Simulation summary

Q: What does HSE06 hybrid DFT give for GaZnBa2AsO3 (#14)?
A: The calculated direct band gap is 1.23 eV and the calculated fundamental gap including spin–orbit effects is 1.12 eV.